Computed values

## Ni substituting for W at the (112)[1-10] symmetric tilt grain boundary in C11b WSi2, substituting on the most open W site, one solute atom per 0.82 nm²
r2SCAN results
remark: not checked against measurements
solute binding energy relative to a substitutional site in bulk WSi2, negative if bound: -0.05 eV

## Cu on the Si site at the coincidence interface between tetragonal WSi2(110) and N-terminated TiN(111), one impurity atom per 0.71 nm², near-coincidence match of 4:9 surface cells, in-plane rotation 0.2°, misfit accommodated by straining TiN 1.2% and 0.4%
RPBE results
remark: not checked against measurements; an idealized interface, with no sites tried inside the TiN
impurity segregation energy at the most favourable site with respect to a substitutional lattice site in bulk WSi2 (negative = exothermic): -0.06 eV